Relaxed structures from a DFT study of these cases:
- C on O's site with added H near the interface of amorphous HfO2 on amorphous In3GaZn2O8
- C on O's site near the interface of amorphous HfO2 on amorphous In3GaZn2O8

They can include metastable forms and reference structures, such as a clean host or a free molecule. Learned potentials proposed many of the starting structures, and made any amorphous part.

A periodic cell (CGa10Hf40In30O159Zn20), relaxed in r2SCAN:
260
Lattice="11 0 0 0 11 0 0 0 26.6804" pbc="T T T"
O 4.338 5.757 0.311
In 1.731 9.272 0.266
O 5.094 0.01 0.502
O 3.479 8.273 0.717
Ga 0.833 4.104 0.75
O 10.498 5.406 0.892
In 9.62 1.848 0.967
Zn 5.09 1.879 1.09
O 0.41 7.794 1.12
O 7.009 5.309 1.424
Zn 6.906 7.399 1.425
O 7.414 9.672 1.482
O 8.853 7.35 1.57
In 9.611 9.394 1.798
O 0.59 2.628 1.915
O 0.7 10.222 1.896
In 1.878 0.966 2.009
O 1.943 5.068 1.978
In 4.87 9.513 1.958
In 3.667 6.51 2.108
Zn 7.228 0.416 2.327
In 8.89 5.26 2.336
O 3.584 2.158 2.415
Ga 0.74 6.472 2.406
O 9.239 0.407 2.483
O 6.439 2.269 2.528
Zn 5.957 4.113 2.469
O 9.143 3.193 2.755
O 5.389 7.612 2.751
O 3.135 10.415 2.919
Zn 3.044 3.805 3.28
O 2.126 7.355 3.282
O 4.615 5.019 3.449
O 5.785 10.702 3.546
O 10.511 5.922 3.652
In 1.538 9.259 3.695
Zn 4.252 0.859 3.835
O 10.266 9.076 3.882
Zn 7.771 2.432 4.001
In 0.015 3.369 3.979
O 0.716 1.245 4.237
O 7.892 5.588 4.235
In 9.95 0.117 4.515
In 5.784 6.564 4.66
In 9.245 7.358 4.67
O 1.877 3.937 4.773
O 7.295 8.085 4.825
O 8.013 0.676 4.956
In 6.651 9.926 5.316
O 3.518 1.307 5.502
O 9.8 3.625 5.614
O 3.845 6.885 5.638
O 7.062 3.064 5.713
O 1.867 9.299 5.741
Ga 8.088 4.625 5.865
In 1.567 1.091 6.214
In 2.636 5.237 6.219
O 4.758 9.67 6.313
O 6.332 5.503 6.364
Ga 3.364 8.437 6.497
O 10.688 10.988 6.489
O 9.914 7.881 6.553
Ga 4.273 0.361 6.92
Zn 5.507 3.544 6.889
In 7.63 1.379 7.017
Zn 0.342 9.109 6.962
O 7.484 10.293 7.194
O 5.569 1.528 7.423
O 3.848 4.223 7.512
O 8.844 5.248 7.454
O 1.028 5.496 7.452
In 10.617 3.927 7.641
O 2.745 0.232 7.909
O 0.901 2.208 7.897
Ga 9.175 6.982 7.943
O 9.137 2.291 8.056
Zn 6.351 6.018 8.187
O 2.837 8.034 8.215
In 10.362 0.536 8.518
O 7.562 7.475 8.745
O 6.349 4.044 8.793
O 0.514 9.71 8.828
Zn 1.502 6.665 8.972
In 7.047 9.559 9.069
Zn 2.18 1.841 9.339
O 10.443 6.965 9.284
Zn 5.452 1.225 9.457
In 2.653 9.694 9.526
O 5.019 10.272 9.542
O 7.338 1.172 9.605
In 4.323 4.404 9.578
In 8.055 3.351 9.722
O 9.069 9.958 9.692
O 10.099 4.205 9.772
O 4.02 2.377 9.868
O 5.301 6.365 9.867
O 2.662 5.612 10.242
Ga 10.534 8.741 10.22
O 10.514 1.123 10.471
O 1.358 8.012 10.68
O 2.382 0.364 10.76
Ga 9.823 5.842 10.793
In 7.041 6.951 11.042
In 8.576 0.508 11.151
O 1.703 2.891 11.173
O 8.053 5.155 11.206
In 3.818 7.071 11.219
O 6.695 8.999 11.184
O 9.185 7.594 11.324
In 10.665 2.974 11.525
Ga 5.184 10.036 11.514
O 3.602 9.055 11.596
O 8.598 2.594 11.668
Zn 0.801 0.334 11.82
In 3.62 1.876 11.927
O 5.502 0.812 12.047
O 10.809 9.661 12.036
O 4.055 4.048 12.068
In 2.059 4.724 12.117
O 10.932 5.191 12.165
O 5.462 6.628 12.626
In 1.346 8.312 12.758
Zn 7.987 3.872 12.978
In 9.145 8.794 13.044
O 8.141 10.749 13.005
O 10.873 1.465 13.135
O 2.58 6.56 13.188
Ga 5.119 4.893 13.311
O 2.714 1.028 13.63
O 5.253 9.888 13.668
O 10.705 7.478 13.847
C 6.369 3.559 13.954
O 1.28 3.889 13.992
Zn 5.858 8.036 13.965
Hf 6.45 0.48 14.069
O 7.731 7.838 14.11
Hf 0.006 5.562 14.337
Zn 3.419 10.329 14.319
O 5.628 2.32 14.379
O 9.247 4.588 14.363
Zn 9.752 0.719 14.644
O 2.228 8.763 14.627
Hf 1.185 1.987 14.688
O 4.34 5.356 15.066
Hf 3.133 7.001 15.331
O 8.059 0.45 15.407
O 0.439 10.926 15.366
Zn 8.408 6.843 15.527
O 10.391 2.432 15.642
O 4.878 8.059 15.659
O 1.5 5.909 15.832
Hf 5.826 4.051 15.928
O 5.76 0.049 16.15
O 10.02 5.983 16.227
O 2.351 2.186 16.349
O 7.063 5.572 16.285
O 3.075 10.614 16.255
Hf 9.228 3.895 16.377
O 7.448 2.853 16.537
Hf 1.302 9.751 16.681
O 7.617 8.014 17.038
Hf 4.187 1.014 17.142
O 4.609 3.064 17.197
Hf 5.793 9.044 17.152
Hf 7.746 0.984 17.325
O 2.461 7.85 17.294
O 10.758 8.312 17.379
O 0.087 4.128 17.579
Hf 0.629 6.442 17.624
O 9.46 10.741 17.68
Hf 1.931 3.308 17.92
O 8.619 4.734 18.187
O 9.218 2.112 18.296
Hf 7.122 6.112 18.253
Hf 9.016 8.876 18.342
O 5.291 7.581 18.408
O 5.95 1.279 18.474
O 4.415 10.118 18.462
O 7.182 10.066 18.508
O 1.27 10.732 18.483
O 2.156 5.183 18.712
O 3.305 1.971 18.84
O 5.807 4.84 18.859
O 0.835 2.189 19.178
Hf 10.445 0.616 19.26
Hf 5.214 3.054 19.413
Hf 9.998 3.726 19.432
Hf 3.56 8.234 19.366
O 10.667 5.923 19.49
O 8.325 7.255 19.491
O 1.47 7.773 19.759
O 9.983 9.533 20.019
Hf 5.903 10.766 20.07
Hf 2.456 0.726 20.198
O 6.794 2.65 20.521
Hf 1.507 5.818 20.617
O 3.624 6.641 20.61
O 9.77 2.002 20.743
O 8.653 4.589 20.692
O 4.509 1.072 20.802
O 2.689 9.753 20.755
O 5.04 9.099 20.87
O 0.596 0.236 21.052
O 4.28 3.779 21.106
O 0.423 4.058 21.061
Hf 9.286 6.403 21.125
Hf 0.673 9.111 21.213
O 7.339 10.738 21.405
O 2.268 2.002 21.778
O 0.086 7.03 21.885
Hf 7.515 3.576 22.05
Hf 0.256 2.215 22.121
O 8.036 7.662 22.099
Hf 4.37 5.557 22.203
O 6.391 5.279 22.347
O 2.25 5.693 22.509
Hf 3.891 9.179 22.6
Hf 4.156 2.211 22.654
Hf 8.209 9.577 22.677
O 1.954 8.61 22.836
O 10.219 9.433 22.818
O 4.165 0.076 23.132
O 8.824 5.364 23.071
O 6.202 2.422 23.264
O 8.943 2.641 23.301
O 4.799 7.42 23.258
O 4.032 4.109 23.607
O 0.588 0.721 23.745
O 0.45 3.312 23.844
Hf 7.251 6.634 23.801
Hf 1.343 6.904 23.824
O 7.265 8.693 24.264
O 8.62 10.957 24.259
O 3.235 1.9 24.578
Hf 9.727 4.247 24.57
Hf 7.534 1.736 24.688
Hf 10.507 10.283 24.715
O 6.134 0.229 24.91
O 10.926 5.949 24.898
O 3.749 9.232 24.862
O 5.756 5.822 24.984
O 2.803 6.331 25.031
O 0.583 8.535 25.247
Hf 4.127 0.159 25.265
Hf 1.177 1.925 25.285
O 8.036 3.547 25.493
O 8.408 6.296 25.474
Hf 3.86 4.322 25.587
Hf 4.481 7.407 25.594
Hf 7.266 9.929 26.092
O 10.851 0.589 26.225
O 10.592 3.136 26.207
O 9.278 9.178 26.221
O 2.164 3.546 26.286
Zn 6.742 4.713 26.303
O 5.293 3.162 26.358
Hf 10.026 7.144 26.358
O 2.393 0.34 26.51
O 7.93 0.99 26.639
O 6.049 8.3 26.555

A periodic cell (CGa10Hf40In30O159Zn20, charge +2, net moment 2 μB), relaxed in r2SCAN:
260
Lattice="11 0 0 0 11 0 0 0 26.6804" pbc="T T T"
O 4.318 5.771 0.33
In 1.713 9.294 0.292
O 5.08 0.008 0.523
O 3.464 8.288 0.734
Ga 0.83 4.109 0.757
O 10.492 5.412 0.893
In 9.622 1.849 0.98
Zn 5.069 1.888 1.079
O 0.394 7.808 1.138
O 6.974 5.322 1.436
Zn 6.9 7.424 1.438
O 7.413 9.659 1.489
O 8.85 7.355 1.606
In 9.618 9.4 1.819
O 0.564 2.642 1.92
O 0.703 10.227 1.936
O 1.926 5.058 2.012
In 4.843 9.521 1.991
In 1.855 0.977 2.063
In 3.653 6.509 2.129
Zn 7.222 0.411 2.308
In 8.865 5.263 2.318
O 3.56 2.182 2.396
Ga 0.726 6.477 2.413
O 9.232 0.41 2.499
Zn 5.935 4.111 2.477
O 6.388 2.256 2.551
O 9.11 3.198 2.747
O 5.374 7.617 2.768
O 3.131 10.431 2.972
Zn 3.018 3.799 3.316
O 2.115 7.345 3.304
O 4.589 5.015 3.47
O 5.8 10.697 3.558
O 10.51 5.881 3.659
In 1.557 9.252 3.748
Zn 4.308 0.913 3.789
O 10.281 9.078 3.908
Zn 7.759 2.399 3.982
In 10.972 3.429 3.957
O 0.703 1.285 4.22
O 7.883 5.596 4.223
In 9.968 0.125 4.531
In 5.777 6.555 4.654
In 9.241 7.353 4.659
O 1.853 3.851 4.844
O 7.285 8.065 4.873
O 8.025 0.658 4.969
In 6.661 9.916 5.331
O 3.544 1.409 5.435
O 9.765 3.608 5.619
O 7.041 3.041 5.685
O 3.864 6.856 5.713
Ga 8.057 4.612 5.833
O 1.874 9.168 5.805
In 1.569 1.357 6.169
In 2.635 5.213 6.232
O 6.293 5.447 6.337
O 4.742 9.701 6.307
O 10.751 0.06 6.503
O 9.875 7.939 6.542
Ga 3.408 8.418 6.539
Ga 4.26 0.421 6.82
Zn 5.478 3.523 6.842
Zn 0.307 9.159 6.941
In 7.621 1.388 6.992
O 7.476 10.308 7.221
O 5.565 1.52 7.439
O 8.793 5.297 7.415
O 0.972 5.52 7.389
O 3.816 4.152 7.516
In 10.537 3.961 7.634
O 2.718 0.386 7.799
O 0.866 2.304 7.921
Ga 9.088 7.048 7.899
O 9.096 2.283 8.088
Zn 6.413 5.98 8.144
O 2.981 8.08 8.351
In 10.366 0.553 8.533
O 7.5 7.518 8.73
O 6.377 4.013 8.776
O 0.539 9.7 8.847
Zn 1.269 6.496 9
In 7.043 9.62 9.105
O 10.325 6.995 9.261
Zn 2.124 2.025 9.375
In 2.641 9.962 9.351
Zn 5.409 1.179 9.452
In 4.388 4.346 9.567
O 4.886 10.251 9.568
O 7.288 1.119 9.682
In 8.056 3.323 9.742
O 9.093 9.976 9.728
O 10.089 4.23 9.773
O 5.314 6.319 9.797
O 4.014 2.359 9.902
O 2.666 5.494 10.131
Ga 10.532 8.731 10.233
In 3.613 7.346 10.321
O 10.496 1.167 10.489
O 1.29 7.742 10.661
O 2.321 0.425 10.75
Ga 9.817 5.872 10.794
In 6.976 6.98 11.047
O 6.593 9.001 11.123
In 8.584 0.549 11.198
O 1.71 2.936 11.185
O 8.028 5.195 11.153
O 9.145 7.597 11.364
In 10.676 3.006 11.58
O 3.474 8.929 11.611
Ga 5.055 9.949 11.559
O 8.573 2.669 11.729
Zn 0.768 0.319 11.846
In 3.575 1.845 11.946
O 10.919 9.581 12.014
O 5.37 0.701 12.124
In 2.129 4.778 12.081
O 4.11 3.986 12.154
O 10.929 5.184 12.159
O 5.634 6.551 12.698
In 1.483 8.222 12.716
Zn 8.193 4.232 12.881
O 8.12 10.639 12.972
O 10.838 1.444 13.149
In 9.256 8.758 13.095
Ga 5.102 4.933 13.353
O 2.32 6.373 13.472
O 2.683 0.966 13.642
O 5.216 9.736 13.635
O 6.521 2.303 13.749
C 6.524 3.562 13.863
O 1.291 3.829 13.938
O 10.776 7.476 13.891
Zn 5.902 7.929 14.012
Hf 6.511 0.261 14.061
O 7.791 8.049 14.292
Zn 3.416 10.267 14.313
O 9.291 4.687 14.369
Hf 0.161 5.571 14.37
Zn 9.768 0.766 14.7
Hf 1.198 1.98 14.698
O 2.252 8.691 14.669
O 4.451 5.269 15.109
O 8.097 0.361 15.409
Hf 3.115 6.934 15.402
O 0.44 10.93 15.394
Zn 8.514 6.837 15.497
O 10.383 2.488 15.64
O 4.89 7.933 15.698
O 4.83 2.334 15.84
O 1.577 5.731 15.995
Hf 5.8 4.004 16.141
O 5.818 10.816 16.125
O 7.224 5.489 16.215
O 3.074 10.563 16.244
O 10.097 5.98 16.262
O 2.285 2.251 16.386
O 7.49 2.809 16.437
Hf 9.211 3.947 16.389
Hf 1.285 9.715 16.672
Hf 4.198 0.964 17.026
O 7.602 7.88 17.109
Hf 5.789 8.956 17.159
Hf 7.763 0.935 17.304
O 2.452 7.809 17.319
O 10.754 8.303 17.405
O 10.973 4.099 17.687
Hf 0.634 6.443 17.698
O 9.455 10.684 17.696
Hf 1.804 3.324 17.948
O 5.615 4.448 18.167
Hf 7.065 6.09 18.185
O 9.195 2.048 18.336
O 8.51 4.668 18.255
O 5.939 1.3 18.388
O 5.301 7.407 18.442
Hf 9.007 8.823 18.374
O 4.452 9.975 18.465
O 7.182 10.019 18.505
O 1.295 10.704 18.465
O 3.436 2.112 18.68
O 2.128 5.165 18.763
O 0.895 2.097 19.206
Hf 10.441 0.563 19.278
Hf 3.565 8.174 19.391
Hf 9.903 3.684 19.494
O 10.633 5.945 19.524
O 8.246 7.184 19.495
Hf 5.258 2.953 19.57
O 1.486 7.756 19.784
O 9.981 9.491 20.035
Hf 5.896 10.675 20.036
Hf 2.481 0.746 20.092
O 6.903 2.747 20.523
O 4.561 1.113 20.712
Hf 1.477 5.795 20.665
O 3.623 6.595 20.654
O 2.721 9.777 20.73
O 9.803 1.947 20.766
O 8.659 4.603 20.771
O 5.055 9.053 20.892
O 0.651 0.213 21.029
O 0.422 4.021 21.039
O 4.361 3.812 21.146
Hf 9.262 6.433 21.146
Hf 0.702 9.112 21.226
O 7.331 10.735 21.36
O 2.316 1.994 21.705
O 0.075 7.03 21.913
Hf 0.312 2.183 22.113
O 8.035 7.698 22.123
Hf 7.502 3.654 22.16
Hf 4.341 5.599 22.306
O 6.366 5.347 22.361
O 2.215 5.678 22.548
Hf 3.89 9.203 22.613
Hf 4.152 2.207 22.692
Hf 8.211 9.618 22.677
O 1.962 8.612 22.831
O 10.221 9.459 22.814
O 4.202 0.097 23.114
O 8.774 5.374 23.122
O 6.191 2.437 23.269
O 8.915 2.663 23.332
O 4.793 7.452 23.29
O 4.003 4.089 23.635
O 0.609 0.713 23.747
O 0.453 3.293 23.831
Hf 7.226 6.69 23.837
Hf 1.317 6.922 23.85
O 7.256 8.744 24.262
O 8.619 10.989 24.265
O 3.22 1.879 24.573
Hf 9.743 4.226 24.581
Hf 7.52 1.75 24.728
Hf 10.501 10.289 24.721
O 6.126 0.248 24.935
O 10.894 5.957 24.903
O 3.729 9.251 24.863
O 5.719 5.827 24.985
O 2.792 6.34 25.033
Hf 4.122 0.16 25.29
Hf 1.179 1.916 25.303
O 0.58 8.541 25.255
O 8.038 3.568 25.519
O 8.358 6.366 25.517
Hf 3.857 4.336 25.617
Hf 4.454 7.427 25.624
Hf 7.263 9.932 26.104
O 10.848 0.587 26.234
O 10.594 3.134 26.207
O 9.276 9.192 26.231
O 5.297 3.162 26.348
O 2.161 3.547 26.294
Zn 6.744 4.747 26.305
Hf 10.008 7.155 26.372
O 2.387 0.352 26.529
O 6.046 8.3 26.545
O 7.922 0.997 26.666

A periodic cell (CGa10Hf40In30O159Zn20, charge -2), relaxed in r2SCAN:
260
Lattice="11 0 0 0 11 0 0 0 26.6804" pbc="T T T"
O 4.367 5.687 0.33
In 1.746 9.223 0.287
O 5.091 10.949 0.485
Ga 0.828 4.055 0.734
O 3.496 8.215 0.726
In 9.612 1.803 0.939
O 10.487 5.347 0.872
Zn 5.081 1.818 1.076
O 0.443 7.714 1.103
O 7.001 5.251 1.413
Zn 6.914 7.349 1.418
O 8.863 7.309 1.539
O 7.431 9.64 1.473
In 9.634 9.355 1.803
O 0.556 2.581 1.872
O 0.721 10.15 1.91
O 1.939 5.005 1.991
In 4.869 9.472 1.967
In 1.84 0.924 2.068
In 3.677 6.454 2.111
In 8.886 5.242 2.325
Zn 7.257 0.355 2.379
O 3.561 2.131 2.387
Ga 0.763 6.432 2.418
O 9.263 0.373 2.464
O 6.405 2.215 2.517
Zn 5.938 4.078 2.487
O 9.127 3.174 2.736
O 5.408 7.567 2.743
O 3.145 10.375 2.952
Zn 3.03 3.747 3.329
O 2.151 7.294 3.317
O 4.593 4.983 3.486
O 5.795 10.645 3.559
O 10.529 5.866 3.651
Zn 4.296 0.857 3.786
In 1.586 9.205 3.792
O 10.303 9.044 3.891
Zn 7.762 2.424 3.952
In 10.979 3.408 3.953
O 0.724 1.29 4.207
O 7.893 5.605 4.214
In 9.998 0.096 4.52
In 5.792 6.567 4.655
In 9.271 7.352 4.694
O 8.037 0.668 4.905
O 1.861 3.848 4.858
O 7.304 8.063 4.893
O 3.557 1.381 5.432
In 6.664 9.908 5.353
O 9.824 3.753 5.647
O 7.075 3.091 5.657
O 3.914 6.914 5.754
Ga 8.095 4.663 5.854
O 1.909 9.153 5.86
In 1.585 1.4 6.179
In 2.631 5.289 6.179
O 6.327 5.484 6.351
O 4.781 9.716 6.418
O 10.772 0.107 6.515
O 9.899 7.995 6.57
Ga 3.435 8.437 6.657
Zn 5.486 3.583 6.821
Ga 4.27 0.448 6.857
In 7.648 1.416 6.912
Zn 0.34 9.217 6.987
O 7.539 10.353 7.199
O 5.589 1.577 7.412
O 1.051 5.674 7.44
O 3.786 4.184 7.467
O 8.791 5.37 7.484
In 10.647 4.095 7.622
O 2.742 0.436 7.856
O 0.893 2.381 7.929
Ga 9.091 7.148 7.944
O 9.128 2.337 8
Zn 6.428 6.081 8.141
In 10.381 0.618 8.546
O 3.005 8.122 8.48
O 6.313 4.049 8.723
O 7.486 7.676 8.731
O 0.568 9.787 8.893
Zn 1.421 6.77 9
In 7.037 9.822 9.122
O 10.363 7.12 9.292
Zn 5.435 1.408 9.42
Zn 2.148 2.091 9.381
In 8.116 3.434 9.5
In 4.323 4.504 9.485
In 2.685 10.007 9.461
O 7.296 1.085 9.641
O 10.175 4.314 9.746
O 4.915 10.47 9.659
O 5.308 6.441 9.75
O 9.102 10.047 9.767
O 4.016 2.521 9.952
O 2.678 5.667 10.236
Ga 10.537 8.852 10.289
O 10.462 1.255 10.497
O 7.984 5.376 10.696
Ga 9.809 5.975 10.743
In 3.741 7.392 10.734
O 2.318 0.575 10.757
O 1.265 7.916 10.776
In 6.976 7.187 10.962
In 8.557 0.614 11.245
O 1.672 3.075 11.207
O 6.628 9.223 11.226
O 9.095 7.671 11.424
O 8.477 2.781 11.53
In 10.614 3.11 11.536
O 3.485 9.206 11.64
Ga 5.099 10.237 11.619
Zn 0.774 0.45 11.874
In 3.543 2.013 11.999
In 2.087 4.883 12.142
O 10.808 9.751 12.08
O 10.751 5.254 12.225
O 5.45 1.02 12.276
O 4.055 4.104 12.273
Zn 7.618 4.287 12.255
O 5.271 6.835 12.497
In 1.355 8.423 12.805
O 10.763 1.603 13.11
In 9.102 8.867 13.159
O 8.17 10.895 13.156
Ga 5.093 5.152 13.356
O 2.248 6.567 13.434
O 2.49 1.045 13.573
O 5.127 10.011 13.695
C 6.92 4.683 13.921
O 10.67 7.643 13.922
Zn 5.719 8.173 13.887
O 1.22 3.99 13.981
Hf 6.315 0.581 14.278
Hf 0.079 5.733 14.331
O 7.585 8.108 14.272
Zn 3.303 10.455 14.36
Zn 9.636 0.794 14.57
Hf 1.062 2.127 14.708
O 7.347 3.535 14.726
O 2.177 8.85 14.744
Zn 7.692 6.301 14.85
O 5.065 1.992 15.126
O 4.146 5.319 15.058
O 9.429 5.351 15.289
O 0.336 0.021 15.411
Hf 3.06 7.024 15.4
O 7.973 0.835 15.497
O 10.261 2.579 15.538
O 4.824 8.02 15.647
Hf 5.626 3.955 15.876
O 1.288 6.104 15.942
O 5.838 10.8 16.217
O 2.35 2.351 16.251
O 3.033 10.731 16.326
Hf 8.837 3.695 16.384
O 6.72 5.488 16.515
Hf 1.243 9.791 16.633
Hf 4.25 1.183 16.902
O 7.044 2.837 17.058
O 7.586 7.926 17.138
Hf 5.801 8.899 17.19
O 4.404 3.465 17.432
O 2.546 7.814 17.381
O 10.774 8.223 17.376
Hf 7.639 0.915 17.456
O 0.277 4.293 17.603
O 9.415 10.699 17.683
Hf 2.082 3.368 17.93
Hf 0.847 6.507 17.901
O 9.252 2.149 18.148
O 8.762 4.826 18.052
Hf 9.009 8.794 18.322
O 5.756 1.163 18.427
Hf 7.095 6.072 18.376
O 5.294 7.378 18.458
O 4.46 9.855 18.537
O 1.229 10.69 18.461
O 7.183 10.034 18.577
O 3.297 1.818 18.702
O 2.301 5.222 18.853
O 0.854 2.199 19.092
Hf 10.462 0.6 19.198
Hf 10.111 3.738 19.323
Hf 5.245 3.01 19.44
O 6.018 4.808 19.365
Hf 3.614 8.137 19.391
O 8.385 7.218 19.544
O 10.714 5.894 19.572
O 1.481 7.685 19.748
O 10.014 9.484 19.991
Hf 2.463 0.672 20.136
Hf 5.844 10.68 20.071
O 6.841 2.39 20.462
O 9.789 1.982 20.647
O 8.688 4.508 20.608
O 2.676 9.704 20.74
O 4.469 1.021 20.782
Hf 1.547 5.748 20.757
O 3.618 6.619 20.769
O 5.053 9.007 20.933
O 0.586 0.203 21.005
O 4.281 3.678 21.131
O 0.464 3.995 21.053
Hf 9.316 6.314 21.156
Hf 0.668 9.08 21.2
O 7.288 10.633 21.425
O 2.258 1.935 21.743
Hf 7.55 3.445 21.931
O 0.124 6.961 21.928
Hf 0.247 2.14 22.083
O 8.047 7.576 22.113
Hf 4.437 5.465 22.241
O 6.442 5.155 22.372
O 2.28 5.588 22.618
Hf 3.894 9.086 22.616
Hf 4.141 2.122 22.651
Hf 8.201 9.495 22.669
O 1.955 8.547 22.833
O 10.227 9.379 22.79
O 8.877 5.298 23.032
O 4.158 10.994 23.121
O 6.212 2.329 23.187
O 8.952 2.561 23.222
O 4.832 7.332 23.301
O 4.067 4.021 23.632
O 0.583 0.655 23.72
O 0.451 3.237 23.808
Hf 7.274 6.547 23.804
Hf 1.365 6.86 23.87
O 8.626 10.889 24.233
O 7.277 8.618 24.267
Hf 9.743 4.181 24.535
Hf 7.531 1.665 24.627
O 3.22 1.817 24.559
Hf 10.51 10.218 24.701
O 6.132 0.165 24.888
O 10.943 5.877 24.9
O 3.763 9.154 24.861
O 5.775 5.746 24.999
O 2.814 6.284 25.088
O 0.591 8.475 25.247
Hf 4.121 0.086 25.259
Hf 1.175 1.856 25.269
O 8.025 3.485 25.41
O 8.437 6.216 25.451
Hf 3.864 4.27 25.601
Hf 4.514 7.341 25.605
Hf 7.277 9.886 26.087
O 10.848 0.526 26.199
O 10.585 3.079 26.166
O 9.286 9.12 26.203
O 5.293 3.086 26.332
O 2.155 3.496 26.261
Zn 6.752 4.61 26.307
Hf 10.038 7.088 26.353
O 2.389 0.274 26.485
O 7.936 0.947 26.586
O 6.069 8.25 26.552
